| compound | symmetry | case | functional | remark | result |
|---|---|---|---|---|---|
| FeK₂O₆I | #225 | neutral Fe vacancy, supercell size: 40 atoms | DFT-PBEsol | not the ground state; doubtful: the moment doesn't fit the electron count, so bands are partly filled on this k-mesh | net μ_spin per cell 15.41 μ_B; max. atomic spin moment ms 3.412 μ_B |
| ZrHf₄S₄Se₆ | - | Sb replacing Se (site 4 of 6) in a sheet, dopant: Sb, 8.33% | TASK | doubtful | net μ_spin per cell 0.333 μ_B; max. atomic spin moment ms 0.079 μ_B |
| InAs | - | Mn replacing In, dopant: Mn, 6.25% | r2SCAN+rVV10 | doubtful | net μ_spin per cell 4 μ_B |
| TiNa₂TeO₆ | #146 | F replacing O (site 2 of 2), 1/18 substitution | DFT-r2SCAN | - | net μ_spin per cell 1 μ_B; max. atomic spin moment ms 0.160 μ_B |